DFT (PBEsol) run on orthorhombic Ca3PbF8 (space group Cmmm), biaxially strained by -3% in the (001) plane finished: E_strain = 11.12 meV atom⁻¹, direction-averaged in-plane stress σip (positive for tension) = -4.290 GPa
DFT (PBE) run on orthorhombic Ta2AuPd (space group Pmmm) finished: electronic density of states near the Fermi level (within about 0.2 eV) = 0.616 states/eV per atom, ⟨vF⟩ = 5.505 10⁵ m/s
DFT (PBEsol) run on monoclinic PtCo2NiB4 (space group Pm), biaxially strained by -0.5% in the (100) plane finished: electronic density of states near the Fermi level (within about 0.2 eV) = 0.523 states/eV per atom, E_strain = 0.532 meV atom⁻¹, direction-averaged in-plane stress σip (positive for tension) = -1.967 GPa
DFT (PBEsol) run on Ti2Ag (space group I4/mmm), -1% biaxial strain in the (001) plane finished: electronic density of states near the Fermi level (within about 0.2 eV) = 0.766 states/eV per atom, ⟨vF⟩ = 3.198 10⁵ m/s, E_strain = 1.204 meV atom⁻¹, direction-averaged in-plane stress σip (positive for tension) = -0.973 GPa